hydroxyl-covered monoclinic HfO2(-111) with OH densities of 2.3 nm⁻² (terminal) and 2.3 nm⁻² (bridging), O atom (in C6H15O3Ti; bonded to C and Ti) of the adsorbed product of the step O-Ti(OiPr)3* + H2O → O-Ti(OH)(OiPr)2* + iPrOH (earlier: Ti(OiPr)4 binds at O-H and loses OiPr as iPrOH), adsorption density 0.76 nm⁻² by r2SCAN ΔSCF on r2SCAN+rVV10 geometries (remark: its lab check passed, but had no case like this; the product may have lower forms) => O 1s BE (vs. E_vac of the adsorbate-free surface, one-point calibration to experiment) 536.31 eV, binding energy offset of the oxygen 1s photoemission peak from the substrate's own peak 1.10 eV, initial-state term of ΔEB(O 1s) relative to the substrate line 0.60 eV, final-state term of ΔEB(O 1s) relative to the substrate peak 0.50 eV